Simulation summary

Q: What does r²SCAN+rVV10 give for Ra2H2Te in I4/mmm?
A: The mean electron effective mass is 0.42 m_e.

Task: estimate the r²SCAN result for LiZn₂ReN₄ in Pmn2₁.
Answer: mean electron effective mass 1.40 m_e